Computed values

| Crystal | Symmetry | Functional | Result | experimental value |
|---|---|---|---|---|
| Gd4NH4 | P-3m1 | DFT-r2SCAN | largest atomic moment 6.99 μB; magnetisation 0.00 T; size of the spin polarisation at Fermi level 0.0 %; lead of parallel spins over the best other order -56 meV per magnetic atom | - |
| BaWO4 | Cmc2_1, no. 36 | DFT-r2SCAN | formation energy -2.77 eV/atom | BaWO4 (I41/a): formation enthalpy = -407.7 kcal/mol (298 K) |
| Co2Be | Fd-3m | DFT-r2SCAN | volume 9.5 Å³/atom | - |
| NiCoF4 | P2_1/c, no. 14 | DFT-r2SCAN | largest atomic moment 2.61 μB; magnetisation 0.00 T | - |